Relaxed structures from a DFT study of these cases:
- a regular As-As bond with added N near the interface of Al2O3 on As-terminated In0.5Ga0.5As(001)
- a regular As-As bond near the interface of Al2O3 on As-terminated In0.5Ga0.5As(001)

They can include metastable forms and reference structures, such as a clean host or a free molecule. Learned potentials proposed many of the starting structures, and made any amorphous part.

A periodic cell (Al58As56Ga24H4In24NO81, charge +1), relaxed in r2SCAN:
248
Lattice="11.849 0 0 0 11.7451 0 -0.5169 -0.4714 31.2563" pbc="T T T"
As 0.918 0.728 0.227
As 7.938 2.067 0.24
As 4.135 4.715 0.216
As 8.108 7.737 0.264
As 10.646 4.84 0.415
H 5.243 5.74 0.403
As 0.668 6.505 0.51
As 3.464 9.352 0.64
As 9.592 9.697 0.649
In 11.802 2.755 1.569
In 5.787 8.724 1.565
Ga 2.644 11.468 1.607
In 5.72 2.943 1.694
Ga 8.516 0.003 1.758
Ga 2.621 5.718 1.917
Ga 9.002 5.941 1.873
In 11.686 8.614 1.896
As 4.1 1.307 3.02
As 10.08 1.388 3.12
As 7.385 4.418 3.126
As 4.182 7.197 3.198
As 7.245 10.173 3.226
As 1.414 4.114 3.309
As 1.391 10.137 3.313
As 10.134 7.289 3.529
Ga 8.688 2.833 4.589
Ga 2.846 2.725 4.686
In 5.714 5.724 4.704
Ga 2.801 8.646 4.686
In 11.583 11.621 4.679
In 5.649 11.673 4.652
In 11.717 5.642 4.788
Ga 8.646 8.752 4.779
As 1.417 1.296 6.142
As 7.317 1.368 6.097
As 4.167 4.207 6.177
As 10.02 4.228 6.178
As 1.452 7.188 6.179
As 7.294 7.22 6.184
As 4.114 10.165 6.159
As 10.025 10.189 6.217
Ga 8.662 -0.075 7.62
In 11.672 2.773 7.611
Ga 2.797 5.707 7.608
Ga 8.672 5.737 7.632
In 11.643 8.648 7.609
In 5.723 8.718 7.634
Ga 2.747 11.594 7.646
In 5.768 2.787 7.661
As 4.141 1.326 9.115
As 10.045 1.348 9.1
As 1.4 4.278 9.075
As 4.163 7.175 9.06
As 10.039 7.197 9.112
As 1.361 10.127 9.099
As 7.322 10.192 9.103
As 7.336 4.272 9.151
Ga 2.78 2.838 10.53
Ga 2.758 8.613 10.467
In 5.765 -0.094 10.614
In 11.606 -0.143 10.571
Ga 8.726 2.806 10.603
In 11.601 5.671 10.571
In 5.732 5.76 10.603
Ga 8.665 8.697 10.557
As 1.426 7.125 11.95
As 4.106 10.094 11.903
As 1.352 1.414 11.956
As 7.387 1.362 12.128
As 10.038 4.242 12.148
As 4.149 4.263 12.072
As 7.335 7.235 12.073
As 10.01 10.145 12.075
Ga 2.775 -0.094 13.238
In -0.136 8.633 13.35
Ga 2.714 5.685 13.506
In 5.662 8.696 13.461
Ga 8.733 -0.119 13.641
In -0.199 2.749 13.61
In 5.87 2.94 13.58
Ga 8.658 5.767 13.583
As 4.204 1.269 14.69
As 1.367 10.271 14.662
As 10.254 7.136 14.904
As 4.024 7.211 14.933
As 7.162 10.183 15.024
As 1.431 4.166 15.123
As 10.118 1.307 15.233
As 7.281 4.495 15.211
Ga 2.792 8.971 16.122
Ga 2.931 2.54 16.291
In 5.512 -0.135 16.443
As 7.3 7.993 16.412
Ga 8.682 2.939 16.547
In -0.063 11.398 16.534
In -0.189 5.664 16.558
In 5.349 5.86 16.743
Ga 9.586 8.526 16.836
As 1.078 7.803 17.507
H 8.363 0.281 17.745
N 6.058 7.749 17.734
As 2.109 0.585 17.764
As 7.287 1.347 17.808
As 4.578 3.554 17.772
As 3.709 10.406 17.908
As 9.958 4.487 18.237
As 11.253 9.422 18.292
H 1.743 7.547 18.846
Al 2.99 3.957 19.436
Al 6.359 7.93 19.512
O 1.369 4.637 19.739
O 9.623 11.411 19.683
Al -0.197 3.702 19.84
O 0.001 1.901 19.891
O 6.878 6.168 19.877
Al 8.659 5.851 19.959
O 6.842 9.598 19.976
Al 1.595 1.035 20.098
Al 7.447 1.697 20.247
O 9.254 7.453 20.221
O 4.571 0.371 20.337
Al 8.336 10.546 20.43
Al 10.391 0.984 20.457
O 9.132 2.272 20.508
O 2.743 2.457 20.516
O 3.786 5.165 20.552
O 6.079 2.773 20.715
Al 5.66 10.848 20.692
Al 4.47 1.978 20.786
Al 5.412 5.849 20.882
O 5.152 7.614 20.887
O 7.188 0.079 20.977
Al 2.065 5.829 21.022
O 1.216 -0.13 21.304
O 2.535 7.5 21.388
O 8.686 4.951 21.541
O 11.126 3.825 21.562
O 0.316 6.377 21.619
Al 9.948 8.191 21.615
O 9.126 9.799 21.824
O -0.259 8.922 21.876
Al 9.313 3.324 21.97
Al 3.968 8.402 22.011
O 4.739 10.059 22.033
O 10.532 0.696 22.234
Al 6.147 3.367 22.447
O 6.196 5.18 22.359
Al 1.053 7.826 22.406
Al 0.709 10.397 22.39
O 4.351 2.702 22.483
O 1.943 4.769 22.496
O 7.767 2.561 22.608
Al 0.135 4.962 22.622
Al 2.698 3.26 22.88
Al 7.913 5.904 22.884
O 9.277 7.148 22.949
O 2.03 9.372 22.991
Al 9.739 10.789 23.171
Al 11.392 1.819 23.324
O 1.225 2.423 23.334
O 10.078 2.984 23.641
Al 4.798 10.992 23.598
O 5.887 0.774 23.703
O 4.088 7.711 23.691
O 11.426 10.711 23.807
O 8.494 0.011 23.966
Al 7.489 1.464 23.972
O 3.541 0.52 24.134
O 1.204 7.329 24.112
O 7.08 7.067 24.19
O 6.08 3.187 24.281
O 11.425 5.154 24.314
Al 4.642 1.947 24.446
O 8.291 4.849 24.351
O 6.149 10.044 24.377
O 9.067 9.431 24.488
Al 8.81 7.708 24.586
Al 2.592 8.558 24.584
O 3.217 3.31 24.654
Al 5.389 7.193 24.76
Al 9.931 4.277 24.881
O 3.777 9.963 24.854
O -0.072 1.375 25.013
Al 7.744 10.453 24.958
Al 6.669 4.632 25.109
Al 1.477 2.36 25.25
O 5.109 5.494 25.273
Al 0.786 6.088 25.323
Al -0.152 -0.322 25.399
Al 3.023 -0.309 25.684
O 7.888 1.65 25.772
Al 3.604 4.63 25.838
O 2.446 5.885 25.932
O 9.566 6.967 25.933
O 1.353 10.719 25.921
Al 5.342 9.85 25.997
O 2.448 1.286 26.295
O 4.942 1.967 26.257
O 0.946 3.658 26.264
O 5.336 8.089 26.3
O 2.25 8.424 26.337
O 9.84 3.44 26.428
O 10.292 0.001 26.475
Al 9.522 1.643 26.581
O 7.139 10.245 26.594
O 6.817 4.076 26.746
Al 6.561 2.31 26.76
O 0.28 6.706 26.905
O 4.428 11.109 26.879
Al 10.562 7.541 27.244
O 11.143 9.236 27.262
Al 1.136 9.539 27.347
Al 3.494 2.027 27.548
O 3.508 3.846 27.461
Al 2.126 6.961 27.487
Al 1.087 3.643 27.999
Al 5.2 7.602 28.035
Al 10.623 10.806 27.997
O 3.829 6.505 28.233
Al 9.682 3.687 28.287
Al 6.751 4.831 28.346
Al 7.701 9.994 28.264
O 9.376 1.909 28.35
O 6.9 1.996 28.422
O 6.585 6.568 28.418
O 8.422 8.439 28.356
O 0.465 11.121 28.364
O 1.852 2.121 28.629
Al 4.751 11.201 28.65
O 11.335 4.085 28.694
O 1.669 5.284 28.705
O 1.761 8.427 28.67
O 9.053 11.093 28.737
O 8.458 4.89 28.757
O 10.332 6.737 28.835
O 4.696 9.139 28.773
O 4.454 1.322 28.901
Al 3.614 4.879 28.989
O 6.547 11.145 29.011
Al 8.436 6.84 29.102
Al 7.999 0.784 29.21
O 5.423 4.078 29.216
O 2.97 11.021 29.176
Al 1.549 0.445 29.354
Al -0.107 5.714 29.368
Al 3.054 9.258 29.585
Al 5.673 2.336 29.702
H 9.505 9.428 30.478

A periodic cell (Al58As56Ga24H4In24NO81, net moment 1 μB), relaxed in r2SCAN:
248
Lattice="11.849 0 0 0 11.7451 0 -0.5169 -0.4714 31.2563" pbc="T T T"
As 0.925 0.705 0.228
As 7.945 2.033 0.246
As 4.133 4.703 0.225
As 8.11 7.734 0.255
As 10.625 4.789 0.413
H 5.244 5.716 0.454
As 0.642 6.462 0.507
As 3.453 9.315 0.616
As 9.597 9.687 0.646
In 11.794 2.717 1.574
In 5.777 8.702 1.553
Ga 2.638 11.424 1.605
In 5.721 2.894 1.681
Ga 8.512 -0.027 1.76
Ga 2.604 5.689 1.915
Ga 8.993 5.908 1.858
In 11.68 8.575 1.888
As 4.101 1.26 3.017
As 10.078 1.349 3.125
As 7.379 4.379 3.114
As 4.174 7.165 3.191
As 7.242 10.135 3.224
As 1.409 4.078 3.311
As 1.387 10.091 3.311
As 10.124 7.248 3.519
Ga 8.684 2.796 4.584
Ga 2.845 2.679 4.678
In 5.707 5.678 4.688
Ga 2.798 8.603 4.688
In 5.646 11.624 4.657
In 11.581 11.576 4.674
In 11.708 5.606 4.787
Ga 8.643 8.706 4.776
As 1.423 1.243 6.134
As 7.324 1.32 6.091
As 4.173 4.154 6.165
As 10.021 4.182 6.178
As 1.452 7.139 6.181
As 7.287 7.169 6.17
As 4.116 10.107 6.166
As 10.038 10.13 6.21
In 11.677 2.718 7.604
Ga 2.801 5.647 7.6
Ga 8.67 5.697 7.623
In 5.712 8.636 7.643
In 11.664 8.611 7.629
Ga 2.749 11.542 7.648
Ga 8.671 11.606 7.603
In 5.767 2.728 7.656
As 4.145 1.263 9.114
As 10.075 1.257 9.079
As 1.424 4.207 9.065
As 7.332 4.228 9.128
As 4.152 7.094 9.08
As 10.039 7.157 9.102
As 1.402 10.07 9.131
As 7.321 10.13 9.071
Ga 8.728 2.728 10.524
Ga 2.792 2.768 10.548
In 11.641 5.641 10.526
Ga 2.794 8.55 10.529
Ga 8.665 8.665 10.546
In 5.705 5.659 10.626
In 5.745 11.546 10.597
In 11.642 11.545 10.601
As 1.431 1.316 12
As 7.367 1.301 12.03
As 10.091 4.134 12.011
As 1.414 7.082 11.978
As 7.292 7.202 12.026
As 4.187 9.981 11.995
As 4.144 4.159 12.136
As 10.008 10.106 12.073
Ga 8.663 5.64 13.334
Ga 2.817 11.511 13.327
In -0.19 8.558 13.396
Ga 2.719 5.656 13.537
Ga 8.683 -0.112 13.574
In -0.143 2.727 13.56
In 5.793 2.671 13.604
In 5.752 8.621 13.644
As 1.32 10.201 14.718
As 10.087 6.98 14.767
As 4.273 0.963 14.912
As 7.33 4.357 14.955
As 3.981 7.196 15.029
As 10.102 1.337 15.111
As 1.442 4.136 15.114
As 7.393 10.135 15.105
Ga 2.926 2.44 16.301
Ga 8.946 8.536 16.26
Ga 2.714 8.966 16.298
Ga 8.768 3.012 16.428
In -0.249 5.676 16.458
In 5.54 5.651 16.47
In -0.258 11.367 16.493
In 5.799 11.484 16.811
As 7.02 7.58 17.448
As 0.724 7.892 17.458
As 1.883 0.594 17.724
As 4.613 3.502 17.67
As 7.448 1.541 17.796
H 8.61 0.562 17.868
As 10.635 9.348 17.908
As 10.059 4.497 18.248
As 3.221 10.281 18.424
N 4.922 10.864 18.67
H 1.094 7.624 18.902
Al 3.095 3.872 19.403
O 9.69 -0.26 19.727
O 1.482 4.58 19.751
O 6.954 5.788 19.764
O 0.017 1.965 19.945
Al -0.119 3.744 19.883
Al 6.977 7.811 19.877
Al 8.703 5.692 19.96
Al 1.557 1.034 20.071
O 7.021 9.555 20.1
Al 7.458 1.804 20.222
O 2.874 2.318 20.379
O 8.808 7.454 20.394
Al 8.352 10.661 20.425
Al 5.58 10.778 20.443
Al 10.417 1.06 20.5
O 9.15 2.347 20.542
O 3.87 5.083 20.529
O 7.126 0.158 20.747
O 6.029 2.758 20.785
Al 5.544 5.649 20.8
Al 2.177 5.793 20.998
O 5.489 7.407 20.956
Al 4.461 1.923 21.06
O 1.121 -0.108 21.282
O 2.667 7.465 21.346
O 4.614 0.293 21.427
O 0.4 6.372 21.517
O 11.212 3.836 21.624
O 8.828 4.982 21.608
Al 9.837 8.267 21.648
O -0.306 8.876 21.783
O 9.139 9.905 21.836
Al 4.21 8.198 21.945
O 4.848 9.807 21.881
Al 9.378 3.34 22.034
O 10.535 0.792 22.28
Al 1.106 7.846 22.301
Al 0.632 10.383 22.337
O 6.296 5.148 22.375
Al 6.179 3.366 22.536
O 2.007 4.848 22.536
O 4.338 2.876 22.586
Al 0.195 5.042 22.634
O 7.822 2.635 22.654
Al 7.959 5.903 22.912
O 9.271 7.202 22.987
O 1.923 9.385 22.956
Al 2.741 3.405 23.078
Al 9.728 10.882 23.182
Al 4.832 11.217 23.153
Al 11.454 1.901 23.331
O 1.281 2.514 23.398
O 5.951 0.955 23.697
O 10.121 3.024 23.707
O 4.096 7.664 23.674
O 11.391 10.699 23.787
O 8.497 0.09 23.975
Al 7.547 1.57 24.033
O 1.226 7.304 24.019
O 3.604 0.58 24.114
O 7.076 7.045 24.248
O 6.07 10.222 24.223
O -0.393 5.203 24.326
O 6.127 3.274 24.371
O 8.349 4.893 24.4
Al 4.688 1.99 24.523
Al 2.578 8.588 24.498
O 9.001 9.48 24.466
Al 8.785 7.759 24.618
O 3.251 3.358 24.789
Al 5.372 7.206 24.776
O 3.702 9.961 24.8
Al 9.98 4.324 24.928
Al 7.663 10.515 24.858
O -0.025 1.369 24.986
Al 6.716 4.738 25.157
Al 1.485 2.359 25.311
Al 0.793 6.179 25.309
Al -0.153 -0.316 25.366
O 5.118 5.539 25.359
Al 3.038 -0.298 25.604
O 7.933 1.713 25.823
Al 5.259 9.925 25.813
Al 3.631 4.682 25.932
O 9.567 7.016 25.945
O 1.35 10.756 25.906
O 2.42 5.885 25.955
O 2.485 1.285 26.307
O 4.979 2.006 26.32
O 0.92 3.624 26.329
O 5.318 8.172 26.26
O 2.182 8.411 26.265
O 10.329 0.059 26.475
O 9.87 3.491 26.48
O 7.092 10.266 26.491
Al 9.561 1.693 26.618
Al 6.599 2.385 26.784
O 6.855 4.146 26.788
O 4.41 11.123 26.833
O 0.262 6.726 26.917
O 11.15 9.277 27.235
Al 10.556 7.592 27.251
Al 1.147 9.565 27.299
O 3.507 3.864 27.527
Al 2.127 6.993 27.468
Al 3.51 2.035 27.566
Al 1.1 3.658 28.046
Al 5.205 7.663 27.989
Al 10.641 10.843 27.978
Al 7.699 10.033 28.145
O 3.846 6.537 28.204
Al 9.694 3.727 28.337
O 8.437 8.482 28.304
O 9.4 1.942 28.389
Al 6.764 4.889 28.382
O 6.589 6.628 28.403
O 0.48 11.134 28.369
O 6.926 2.059 28.451
O 1.787 8.465 28.63
Al 4.763 11.205 28.592
O 1.864 2.128 28.659
O 11.351 4.128 28.738
O 1.683 5.329 28.724
O 9.052 11.114 28.683
O 8.473 4.952 28.789
O 4.705 9.174 28.775
O 4.477 1.333 28.911
O 10.343 6.799 28.852
O 6.565 11.178 28.934
Al 3.626 4.928 29.015
Al 8.442 6.898 29.087
Al 7.998 0.791 29.192
O 2.991 11.047 29.179
O 5.442 4.126 29.253
Al -0.083 5.773 29.344
Al 1.563 0.449 29.353
Al 3.066 9.288 29.57
Al 5.678 2.366 29.706
H 9.487 9.441 30.471

A periodic cell (Al58As56Ga24H4In24NO81, charge +2, net moment 1 μB), relaxed in r2SCAN:
248
Lattice="11.849 0 0 0 11.7451 0 -0.5169 -0.4714 31.2563" pbc="T T T"
As 0.917 0.737 0.247
As 7.924 2.059 0.224
As 4.125 4.707 0.204
As 8.146 7.72 0.277
As 10.658 4.868 0.407
H 5.214 5.756 0.369
As 0.675 6.533 0.462
As 9.599 9.709 0.632
As 3.992 9.938 0.639
In 11.805 2.791 1.566
Ga 8.535 0.024 1.747
In 5.753 2.992 1.674
In 5.975 8.641 1.699
Ga 2.63 11.679 1.743
Ga 2.595 5.703 1.874
Ga 9.044 5.957 1.898
In 11.687 8.629 1.873
As 4.16 1.407 3.088
As 10.095 1.419 3.108
As 7.416 4.452 3.118
As 4.137 7.245 3.131
As 1.421 4.139 3.317
As 1.43 10.142 3.275
As 7.325 10.218 3.289
As 10.174 7.32 3.54
Ga 8.718 2.867 4.597
In 5.686 -0.04 4.684
Ga 2.879 2.804 4.726
In 5.756 5.798 4.665
Ga 2.834 8.701 4.701
In 11.629 11.666 4.656
In 11.749 5.679 4.806
Ga 8.722 8.793 4.823
As 1.459 1.332 6.139
As 7.359 1.407 6.101
As 4.219 4.294 6.167
As 10.056 4.256 6.182
As 1.497 7.226 6.176
As 7.334 7.263 6.184
As 4.149 10.2 6.17
As 10.106 10.234 6.229
Ga 8.714 -0.039 7.619
In 11.712 2.805 7.623
Ga 2.848 5.765 7.621
Ga 8.714 5.766 7.641
In 11.708 8.688 7.634
In 5.771 8.76 7.648
Ga 2.785 -0.107 7.665
In 5.807 2.837 7.655
As 4.191 1.37 9.117
As 10.089 1.371 9.099
As 1.456 4.316 9.064
As 7.382 4.299 9.149
As 4.208 7.228 9.068
As 10.097 7.227 9.114
As 1.419 10.165 9.123
As 7.374 10.237 9.102
Ga 2.828 2.881 10.54
Ga 2.825 8.665 10.502
In 5.819 -0.052 10.63
In 11.641 -0.118 10.584
Ga 8.768 2.82 10.6
In -0.165 5.717 10.582
In 5.776 5.794 10.589
Ga 8.724 8.741 10.552
As 1.396 1.439 11.942
As 4.191 10.122 11.94
As 1.507 7.166 11.984
As 7.397 7.259 12.041
As 10.118 4.239 12.106
As 4.194 4.325 12.07
As 10.048 10.175 12.097
As 7.433 1.402 12.153
Ga 2.813 -0.063 13.241
In -0.083 8.667 13.362
Ga 8.73 5.755 13.491
In 5.694 8.623 13.479
In -0.151 2.751 13.618
In 5.901 3.003 13.58
Ga 2.799 5.732 13.574
Ga 8.759 -0.096 13.68
As 4.165 1.398 14.659
As 1.423 10.295 14.676
As 10.345 7.036 14.842
As 4.149 7.213 15.047
As 7.085 10.244 14.988
As 1.464 4.195 15.107
As 7.386 4.551 15.165
As 10.168 1.321 15.252
Ga 2.894 9.03 16.125
Ga 2.986 2.666 16.317
In 5.498 0.029 16.374
Ga 8.748 3.001 16.538
In -0.078 5.688 16.587
Ga 9.687 8.463 16.63
In -0.014 11.396 16.57
In 5.785 6.076 16.814
As 7.535 9.271 17.258
As 1.208 7.811 17.502
H 8.359 0.38 17.722
As 4.628 3.735 17.744
As 2.149 0.649 17.766
As 7.291 1.457 17.758
N 6.573 7.802 17.847
As 3.777 10.502 17.894
As 10.012 4.537 18.241
As 11.283 9.314 18.222
H 1.865 7.542 18.841
Al 2.998 3.959 19.417
O 1.372 4.629 19.739
Al 6.745 7.823 19.701
O 9.602 11.419 19.656
O 6.796 5.881 19.756
O -0.011 1.896 19.88
Al -0.184 3.696 19.854
Al 8.564 5.73 19.932
Al 1.58 1.02 20.104
O 6.804 9.581 20.129
Al 7.415 1.738 20.201
O 8.719 7.49 20.308
O 4.482 0.336 20.411
Al 10.368 0.987 20.432
Al 8.276 10.6 20.386
O 9.109 2.286 20.479
O 2.723 2.462 20.534
O 3.763 5.134 20.587
O 6.031 2.774 20.709
Al 5.608 10.823 20.706
Al 4.439 1.956 20.806
Al 5.414 5.736 20.85
O 7.126 0.129 20.906
Al 2.068 5.817 21.037
O 5.335 7.502 20.979
O 1.138 -0.158 21.28
O 2.558 7.494 21.415
O 8.691 4.932 21.545
O 11.117 3.803 21.571
O 0.316 6.36 21.586
Al 9.778 8.219 21.598
O 11.479 8.867 21.844
O 9.056 9.844 21.799
Al 9.296 3.291 21.969
Al 4.078 8.284 21.995
O 4.687 9.997 22.035
O 10.478 0.701 22.216
O 6.196 5.127 22.371
Al 1.009 7.819 22.399
Al 0.606 10.368 22.36
O 4.333 2.671 22.505
Al 6.127 3.327 22.451
O 1.918 4.752 22.511
O 7.743 2.53 22.595
Al 0.116 4.962 22.614
Al 2.668 3.233 22.851
Al 7.88 5.873 22.881
O 9.228 7.135 22.934
O 1.872 9.362 23.047
Al 9.676 10.809 23.15
Al 11.366 1.801 23.308
O 1.204 2.384 23.32
O 10.046 2.954 23.638
Al 4.735 10.948 23.585
O 5.842 0.733 23.697
O 4.058 7.683 23.705
O 11.349 10.71 23.789
O 8.434 -0.004 23.967
Al 7.436 1.45 23.97
O 3.494 0.485 24.13
O 1.177 7.256 24.102
O 7.048 7.028 24.205
O 6.074 3.134 24.293
O 8.27 4.823 24.346
O 11.388 5.127 24.305
Al 4.6 1.909 24.43
O 6.089 10.003 24.37
O 9.007 9.411 24.469
O 3.181 3.278 24.645
Al 8.768 7.689 24.58
Al 2.529 8.527 24.569
Al 5.356 7.159 24.768
Al 9.904 4.245 24.865
O 3.716 9.928 24.856
Al 7.684 10.428 24.941
O -0.109 1.363 25.007
Al 6.646 4.607 25.094
Al 1.45 2.341 25.227
O 5.081 5.455 25.266
Al 0.769 6.021 25.323
Al -0.194 -0.338 25.376
Al 2.967 -0.339 25.674
O 7.859 1.625 25.771
Al 3.576 4.595 25.821
O 2.436 5.865 25.942
O 9.529 6.953 25.928
O 1.295 10.703 25.939
Al 5.286 9.819 25.987
O 0.923 3.657 26.238
O 2.405 1.263 26.287
O 4.904 1.932 26.251
O 5.299 8.058 26.307
O 2.19 8.401 26.346
O 9.814 3.414 26.417
O 10.261 -0.025 26.468
Al 9.493 1.617 26.562
O 7.085 10.23 26.584
Al 6.526 2.289 26.738
O 6.79 4.054 26.737
O 0.254 6.651 26.915
O 4.373 11.074 26.88
Al 10.545 7.506 27.22
O 11.108 9.2 27.271
Al 1.092 9.515 27.354
Al 3.463 1.998 27.526
O 3.477 3.815 27.45
Al 2.106 6.928 27.478
Al 1.058 3.618 27.977
Al 5.18 7.568 28.032
Al 10.578 10.776 27.982
O 3.802 6.483 28.247
O 9.343 1.887 28.338
Al 9.652 3.664 28.26
Al 6.724 4.792 28.339
Al 7.647 9.984 28.252
O 6.861 1.977 28.406
O 6.558 6.529 28.427
O 8.345 8.427 28.376
O 0.412 11.086 28.395
O 1.81 2.096 28.615
Al 4.715 11.191 28.64
O 11.304 4.066 28.673
O 1.647 5.25 28.697
O 1.73 8.392 28.703
O 9.01 11.073 28.725
O 8.43 4.859 28.757
O 10.287 6.72 28.816
O 4.663 9.097 28.782
O 4.409 1.298 28.9
Al 3.586 4.846 28.97
O 6.503 11.135 29.009
Al 8.398 6.814 29.07
Al 7.973 0.773 29.183
O 5.389 4.049 29.21
O 2.925 10.99 29.166
Al 1.509 0.428 29.34
Al -0.134 5.702 29.315
Al 3.03 9.233 29.554
Al 5.64 2.308 29.682
H 9.491 9.42 30.453

A periodic cell (Al58As56Ga24H4In24NO81, net moment 1 μB), relaxed in r2SCAN:
248
Lattice="11.849 0 0 0 11.7451 0 -0.5169 -0.4714 31.2563" pbc="T T T"
As 0.926 0.721 0.237
As 7.952 2.046 0.245
As 4.111 4.709 0.2
As 8.111 7.703 0.26
As 10.642 4.818 0.406
H 5.232 5.721 0.381
As 0.667 6.497 0.508
As 3.48 9.347 0.633
As 9.602 9.676 0.639
In 11.805 2.747 1.574
In 5.806 8.708 1.554
Ga 2.662 11.462 1.607
Ga 8.553 -0.009 1.735
In 5.733 2.929 1.652
Ga 2.627 5.723 1.909
Ga 9.003 5.916 1.865
In 11.697 8.612 1.884
As 4.122 1.303 3.013
As 10.1 1.373 3.127
As 7.392 4.395 3.115
As 4.204 7.19 3.191
As 7.274 10.159 3.213
As 1.432 4.109 3.304
As 1.41 10.126 3.31
As 10.149 7.271 3.514
Ga 8.71 2.823 4.583
In 5.677 11.66 4.635
Ga 2.87 2.72 4.682
In 5.745 5.721 4.699
Ga 2.832 8.643 4.681
In 11.614 11.619 4.683
In 11.734 5.634 4.784
Ga 8.67 8.737 4.773
As 1.451 1.29 6.149
As 7.341 1.355 6.089
As 4.2 4.201 6.173
As 10.047 4.212 6.176
As 1.481 7.178 6.17
As 7.328 7.209 6.19
As 4.145 10.161 6.155
As 10.059 10.172 6.212
Ga 8.692 -0.088 7.607
In 11.705 2.771 7.613
Ga 2.833 5.706 7.603
Ga 8.717 5.726 7.636
In 11.685 8.64 7.613
In 5.762 8.723 7.628
In 5.796 2.772 7.66
Ga 2.789 11.592 7.653
As 4.181 1.316 9.134
As 10.079 1.327 9.092
As 1.446 4.273 9.073
As 7.374 4.253 9.147
As 4.198 7.184 9.055
As 10.092 7.182 9.122
As 1.408 10.117 9.109
As 7.362 10.193 9.107
Ga 2.826 2.842 10.54
Ga 2.816 8.621 10.491
Ga 8.727 8.704 10.545
In 5.817 -0.093 10.635
Ga 8.758 2.778 10.594
In -0.166 5.681 10.584
In 5.767 5.753 10.579
In 11.637 11.584 10.57
As 1.389 1.397 11.946
As 4.182 10.082 11.945
As 1.507 7.127 11.994
As 7.386 7.226 12.039
As 10.113 4.199 12.108
As 4.186 4.291 12.079
As 10.047 10.136 12.098
As 7.429 1.365 12.163
Ga 2.811 -0.097 13.248
In -0.072 8.646 13.357
Ga 8.721 5.723 13.48
In 5.688 8.589 13.488
In -0.158 2.707 13.623
In 5.904 2.979 13.577
Ga 2.801 5.701 13.582
Ga 8.775 -0.122 13.676
As 4.165 1.374 14.669
As 1.429 10.265 14.699
As 10.348 7.007 14.833
As 7.085 10.224 14.994
As 1.463 4.154 15.117
As 4.142 7.186 15.07
As 7.383 4.534 15.17
As 10.165 1.287 15.274
Ga 2.909 9.015 16.15
Ga 2.987 2.635 16.335
In 5.504 0.009 16.384
Ga 8.774 3.006 16.536
In -0.074 5.664 16.579
Ga 9.699 8.427 16.624
In -0.009 11.37 16.587
In 5.812 6.08 16.814
As 7.563 9.269 17.256
As 1.217 7.783 17.511
H 8.357 0.386 17.731
As 2.156 0.624 17.791
As 7.293 1.467 17.756
As 4.625 3.728 17.758
N 6.588 7.813 17.859
As 3.789 10.49 17.927
As 11.284 9.273 18.229
As 10.011 4.564 18.268
H 1.869 7.502 18.851
Al 2.998 3.983 19.415
O 9.619 -0.297 19.667
O 1.377 4.657 19.744
Al 6.76 7.849 19.709
O 6.809 5.9 19.768
O -0.005 1.929 19.886
Al -0.182 3.731 19.865
Al 8.577 5.756 19.949
Al 1.584 1.05 20.113
O 6.813 9.611 20.131
Al 7.426 1.763 20.19
O 8.716 7.52 20.324
O 4.497 0.38 20.419
Al 10.377 1.02 20.443
Al 8.286 10.63 20.386
O 9.115 2.314 20.493
O 2.723 2.49 20.534
O 3.772 5.164 20.582
O 6.057 2.807 20.714
Al 5.615 10.857 20.698
Al 4.451 2.007 20.786
O 7.137 0.158 20.906
Al 5.424 5.762 20.854
Al 2.079 5.846 21.033
O 5.346 7.53 20.979
O 1.132 -0.122 21.292
O 2.57 7.526 21.401
O 11.129 3.828 21.586
O 8.702 4.962 21.564
O 0.326 6.387 21.58
Al 9.78 8.251 21.608
O 11.484 8.897 21.839
O 9.062 9.878 21.805
Al 9.303 3.319 21.986
Al 4.088 8.318 21.989
O 4.697 10.03 22.031
O 10.485 0.74 22.228
O 6.203 5.156 22.377
Al 1.019 7.854 22.379
Al 0.604 10.4 22.366
O 4.344 2.717 22.492
Al 6.138 3.355 22.457
O 1.934 4.791 22.512
O 7.756 2.564 22.617
Al 0.13 4.995 22.621
Al 2.684 3.271 22.859
Al 7.885 5.903 22.897
O 9.238 7.167 22.944
O 1.884 9.397 23.027
Al 9.676 10.844 23.16
Al 11.38 1.842 23.313
O 1.214 2.432 23.319
Al 4.745 10.985 23.584
O 5.848 0.77 23.699
O 10.058 2.99 23.655
O 4.068 7.712 23.694
O 11.348 10.729 23.793
O 8.439 0.035 23.979
Al 7.436 1.49 23.993
O 3.502 0.524 24.127
O 1.187 7.294 24.074
O 7.053 7.068 24.199
O 6.078 3.164 24.295
O 11.395 5.166 24.307
Al 4.609 1.943 24.446
O 8.274 4.856 24.364
O 6.099 10.044 24.37
O 9.01 9.446 24.467
O 3.196 3.31 24.648
Al 8.774 7.724 24.588
Al 2.54 8.564 24.552
Al 5.361 7.185 24.766
O 3.727 9.964 24.841
Al 9.914 4.281 24.888
O -0.08 1.378 24.993
Al 7.691 10.463 24.95
Al 6.65 4.625 25.113
Al 1.463 2.365 25.235
O 5.087 5.482 25.267
Al 0.77 6.085 25.311
Al -0.19 -0.312 25.381
Al 2.98 -0.306 25.674
O 7.85 1.651 25.795
Al 3.577 4.627 25.835
O 2.429 5.891 25.927
O 9.536 6.985 25.93
O 1.309 10.731 25.916
Al 5.295 9.847 25.988
O 0.924 3.667 26.245
O 2.422 1.292 26.291
O 4.912 1.969 26.261
O 5.299 8.088 26.296
O 2.199 8.428 26.31
O 9.815 3.442 26.434
O 10.268 0.018 26.47
Al 9.484 1.65 26.59
O 7.096 10.241 26.587
Al 6.524 2.313 26.782
O 6.791 4.077 26.753
O 0.254 6.708 26.886
O 4.388 11.109 26.869
Al 10.542 7.542 27.238
O 11.111 9.241 27.255
Al 1.103 9.546 27.335
Al 3.463 2.028 27.549
O 3.47 3.848 27.458
Al 2.099 6.969 27.472
Al 1.067 3.651 27.984
Al 5.174 7.605 28.032
Al 10.593 10.812 27.989
O 3.8 6.513 28.223
Al 9.658 3.689 28.299
Al 6.726 4.837 28.35
Al 7.668 9.998 28.256
O 9.346 1.913 28.357
O 6.867 2.009 28.445
O 6.559 6.572 28.409
O 8.389 8.443 28.357
O 0.434 11.123 28.364
O 1.82 2.123 28.62
Al 4.721 11.207 28.641
O 11.316 4.088 28.683
O 1.64 5.293 28.691
O 1.74 8.436 28.653
O 9.02 11.097 28.722
O 8.435 4.898 28.753
O 10.313 6.74 28.829
O 4.671 9.145 28.76
O 4.427 1.326 28.9
Al 3.584 4.889 28.984
O 6.516 11.151 29.001
Al 8.414 6.843 29.101
Al 7.968 0.786 29.217
O 5.389 4.09 29.205
O 2.943 11.023 29.167
Al 1.521 0.446 29.352
Al -0.128 5.712 29.371
Al 3.031 9.261 29.577
Al 5.632 2.352 29.724
H 9.528 9.402 30.47
